Calculated properties

transition-state theory on optB88-vdW//r2SCAN+rVV10 gives the reaction BuCN → C5H8N* + H* (by C-H scission; BuCN = pentanenitrile) on clean Cu(111) (0.88 nm² periodic slab, gas held at 10 Pa) (remark: r2SCAN+rVV10 missed its lab check on sticking probabilities) an Arrhenius activation energy of the surface reaction starting from the adsorbed state at 250 °C of 1.12 eV, a log10 of the surface reaction rate constant relative to the adsorbed state, k in s⁻¹, T = 250 °C of 2.5, a log10 kr (reverse reaction, kr in s⁻¹) at 250 °C of 9.7 and a log10 γ (γ = reaction probability per collision) at 250 °C of -7.8.
transition-state theory on r2SCAN+rVV10 gives the reaction O-H* + MoO2Cl2 → O-MoO2Cl* + HCl at a full inhibitor layer of acetylacetone (enol) (bound by Hacac + OH* → C5H7O2* + H2O; 3.6 per nm²) on amorphous Al2O3 with 7.2×10¹⁴ OH/cm² (1.11 nm² periodic slab, gas held at 10 Pa) (remark: not checked against measurements; one patch of a glass that a learned potential made; the slab has a lower form; with estimated vibrations) an Arrhenius activation energy of the surface reaction starting from the adsorbed state at 400 °C of 1.06 eV, a log10 of the pre-exponential factor for the reaction from the adsorbed state in s⁻¹ at 400 °C of 12.1, a log10 of the surface reaction rate constant relative to the adsorbed state, k in s⁻¹, T = 400 °C of 4.2, a log10 kr (reverse reaction, kr in s⁻¹) at 400 °C of 10.7, an Arrhenius activation energy for desorption of the gaseous product at 400 °C of 0.37 eV and a log10(A_des / s⁻¹) for the gaseous product at 400 °C of 15.3.
transition-state theory on r2SCAN+rVV10 predicts that the reaction [C4H9O3P]H* + MoF6 → [C4H9O3P]MoF5* + HF at a full inhibitor layer of butylphosphonic acid (bound by BuPO3H2 + OH* → PC4H10O3* + H2O; 3.4 per nm²) on amorphous SiO2 with 4.1×10¹⁴ OH/cm² (1.45 nm² periodic slab, gas held at 10 Pa) (remark: not checked against measurements; from a constrained structure, not a true saddle; one patch of a glass that a learned potential made; the products lie above the transition state; the slab has a lower form; the top may be a constrained point on the way into the layer; with estimated vibrations) has an Arrhenius activation energy of the surface reaction starting from the adsorbed state at 400 °C of 1.03 eV, a log10 of the pre-exponential factor for the reaction from the adsorbed state in s⁻¹ at 400 °C of 13.2, a log10 of the surface reaction rate constant relative to the adsorbed state, k in s⁻¹, T = 400 °C of 5.6 and a log10 γ (γ = reaction probability per collision) at 400 °C of -4.9.
transition-state theory on HSE06-D3(BJ)//r2SCAN+rVV10 predicts that the reaction O-H* + HfCp(NMe2)3 → O-Hf(C5H5)(NMe2)2* + HNMe2 (HfCp(NMe2)3 = (cyclopentadienyl)tris(dimethylamido)hafnium) at a full inhibitor layer of hexafluoroacetylacetone (enol) (bound by Hhfac + OH* → C5HO2F6* + H2O; 2.5 per nm²), less one molecule per cell, on amorphous HfO2 with 6.7×10¹⁴ OH/cm² (1.19 nm² periodic slab, gas held at 10 Pa) (remark: not checked against measurements; from a constrained structure, not a true saddle; one patch of a glass that a learned potential made; the reference layer relaxed to a lower form; with estimated vibrations) has an Arrhenius activation energy of the surface reaction starting from the adsorbed state at 250 °C of 1.08 eV, a log10 of the surface reaction rate constant relative to the adsorbed state, k in s⁻¹, T = 250 °C of -2.3, a log10 kr (reverse reaction, kr in s⁻¹) at 250 °C of 5.0 and a log10 γ (γ = reaction probability per collision) at 250 °C of -12.8.
transition-state theory on optB88-vdW//r2SCAN+rVV10 predicts that the reaction N-H* + HfCl4 → N-HfCl3* + HCl at a full inhibitor layer of hexafluoroacetylacetone (enol) (bound by Hhfac + NH2* → C5HO2F6* + NH3; 1.7 per nm²) on amorphous Si3N4 with 4.3 NH2 and 4.3 NH per nm² (1.16 nm² cell, gas at 10 Pa) (remark: not checked against measurements; its edge-sharing tetrahedra may be unusually reactive; one patch of a glass that a learned potential made; the slab has a lower form; with estimated vibrations) has an Arrhenius activation energy of the surface reaction starting from the adsorbed state at 250 °C of 1.65 eV, a log10 of the surface reaction rate constant relative to the adsorbed state, k in s⁻¹, T = 250 °C of -2.8, a log10 kr (reverse reaction, kr in s⁻¹) at 250 °C of 9.8 and a log10 γ (γ = reaction probability per collision) at 250 °C of -13.5.
transition-state theory on rev-vdW-DF2//r2SCAN+rVV10 gives the reaction MoCp2H2 → MoH2(C5H5)* + C5H5* (MoCp2H2 = bis(cyclopentadienyl)dihydridomolybdenum) at a full inhibitor layer of aniline (bound by aniline → C6H6N* + ½ H2; 4.5 per nm²) on bare TiN(100) (1.78 nm² cell, gas at 10 Pa) (remark: not checked against measurements; from a constrained structure, not a true saddle; its electronic state is in doubt; the inhibitors move aside, over an unknown barrier; with estimated vibrations) an Arrhenius activation energy of the surface reaction starting from the adsorbed state at 250 °C of 4.59 eV and a log10 of the surface reaction rate constant relative to the adsorbed state, k in s⁻¹, T = 250 °C of -31.9.
transition-state theory on rev-vdW-DF2//r2SCAN+rVV10 predicts that the reaction [C2H3O2]* + AlMe3 → Me* + [C2H3O2]AlMe2* (AlMe3 = trimethylaluminium) at a full inhibitor layer of acetic acid (bound by AcOH → C2H3O2* + ½ H2; 7.4 per nm²) on clean W(110) (1.48 nm² periodic slab, gas held at 10 Pa) (remark: not checked against measurements; from a constrained structure, not a true saddle; the top may be a constrained point on the way into the layer; with estimated vibrations) has an Arrhenius activation energy of the surface reaction starting from the adsorbed state at 250 °C of 2.85 eV, a log10 of the surface reaction rate constant relative to the adsorbed state, k in s⁻¹, T = 250 °C of -12.0, a log10 kr (reverse reaction, kr in s⁻¹) at 250 °C of 6.0 and a log10(forward TOF / s⁻¹) at 250 °C, without the back reaction of -16.5.
transition-state theory on HSE06-D3(BJ)//r2SCAN+rVV10 gives the reaction MoCl5 → MoCl4* + Cl* at a full inhibitor layer of (dimethylamino)trimethylsilane (bound by SiMe3(NMe2) + H* → SiC3H9* + C2H7N; 3.9 per nm²), less one molecule per cell, on amorphous Ta2O5 with 4.7×10¹⁴ OH/cm² (1.27 nm² periodic slab, gas held at 10 Pa) (remark: not checked against measurements; a higher saddle may lie on the way; an unconfirmed saddle; one patch of a glass that a learned potential made; the slab has a lower form; with estimated vibrations) an Arrhenius activation energy of the surface reaction starting from the adsorbed state at 400 °C of 0.69 eV, a log10 of the surface reaction rate constant relative to the adsorbed state, k in s⁻¹, T = 400 °C of 7.7 and a log10(forward TOF / s⁻¹) at 400 °C, without the back reaction of -0.8.
transition-state theory on rev-vdW-DF2//r2SCAN+rVV10 predicts that the reaction Ru(tmm)(CO)3 → Ru(tmm)(CO)2* + CO* (Ru(tmm)(CO)3 = tricarbonyl(trimethylenemethane)ruthenium) at a full inhibitor layer of methanethiol (bound by MeSH → CH3S* + ½ H2; 6.3 per nm²) on bare Ru(0001) (1.57 nm² cell, gas at 10 Pa) (remark: not checked against measurements; from a constrained structure, not a true saddle; the inhibitors move aside, over an unknown barrier; the top may be a constrained point on the way into the layer; with estimated vibrations) has an Arrhenius activation energy of the surface reaction starting from the adsorbed state at 250 °C of 1.99 eV, a log10 of the surface reaction rate constant relative to the adsorbed state, k in s⁻¹, T = 250 °C of -6.4 and a log10(forward TOF / s⁻¹) at 250 °C, without the back reaction of -18.0.
transition-state theory on optB88-vdW//r2SCAN+rVV10 gives the reaction O-H* + Hf(NMe2)4 → O-Hf(NMe2)3* + HNMe2 (Hf(NMe2)4 = tetrakis(dimethylamido)hafnium) at a full inhibitor layer of aniline (bound by aniline + OH* → C6H6N* + H2O; 2.7 per nm²), less one molecule per cell, on model native oxide of Mo: a-MoO3, 4.1 OH nm⁻² (1.46 nm² periodic slab, gas held at 10 Pa) (remark: not checked against measurements; from a constrained structure, not a true saddle; one patch of a glass that a learned potential made; the true top may be higher; with estimated vibrations) an Arrhenius activation energy of the surface reaction starting from the adsorbed state at 250 °C of 0.41 eV, a log10 of the surface reaction rate constant relative to the adsorbed state, k in s⁻¹, T = 250 °C of 9.1, a log10 kr (reverse reaction, kr in s⁻¹) at 250 °C of -0.6 and a log10 γ (γ = reaction probability per collision) at 250 °C of 0.0.
transition-state theory on ωB97M-V//r2SCAN+rVV10 gives the reaction N-H* + Si(nPr)(OMe)3 → N-Si(nPr)(OMe)2* + MeOH (Si(nPr)(OMe)3 = trimethoxy(propyl)silane) on AlN(0001) with three NH2 and one NH3 per four surface Al atoms (1.00 nm² periodic slab, gas held at 10 Pa) (remark: r2SCAN+rVV10 missed its lab check on sticking probabilities; a higher saddle may lie on the way; the polar slab has an unscreened field) an Arrhenius activation energy of the surface reaction starting from the adsorbed state at 250 °C of 1.69 eV, a log10 of the surface reaction rate constant relative to the adsorbed state, k in s⁻¹, T = 250 °C of -6.7, a log10 kr (reverse reaction, kr in s⁻¹) at 250 °C of 5.8 and a log10 γ (γ = reaction probability per collision) at 250 °C of -17.1.
transition-state theory on r2SCAN+rVV10 predicts that the reaction MoCl5 → MoCl4* + Cl* at a full inhibitor layer of (dimethylamino)trimethylsilane (bound by SiMe3(NMe2) + H* → SiC3H9* + C2H7N; 2.7 per nm²), less one molecule per cell, on amorphous WO3 with 4.1 OH/nm² (model of the native oxide on W) (1.46 nm² periodic slab, gas held at 10 Pa) (remark: not checked against measurements; from a constrained structure, not a true saddle; one patch of a glass that a learned potential made; with estimated vibrations) has an Arrhenius activation energy of the surface reaction starting from the adsorbed state at 400 °C of 0.38 eV, a log10 of the pre-exponential factor for the reaction from the adsorbed state in s⁻¹ at 400 °C of 13.2, a log10 of the surface reaction rate constant relative to the adsorbed state, k in s⁻¹, T = 400 °C of 10.4, a log10 kr (reverse reaction, kr in s⁻¹) at 400 °C of 9.5 and a log10(forward TOF / s⁻¹) at 400 °C, without the back reaction of 3.1.
transition-state theory on rev-vdW-DF2//r2SCAN+rVV10 predicts that the reaction C2H3O2* + H2 → AcOH + H* at a full inhibitor layer of acetic acid (bound by AcOH + OH* → C2H3O2* + H2O; 4.5 per nm²) on hydroxylated monoclinic ZrO2(-111), with 4.5 bridging OH per nm² (1.33 nm² cell, gas at 10 Pa) (remark: r2SCAN+rVV10 missed its lab check on layers' densities and losses; an unconfirmed saddle; with estimated vibrations) has an Arrhenius activation energy of the surface reaction starting from the adsorbed state at 250 °C of 1.06 eV, a log10 of the surface reaction rate constant relative to the adsorbed state, k in s⁻¹, T = 250 °C of 2.6 and a log10 γ (γ = reaction probability per collision) at 250 °C of -18.3.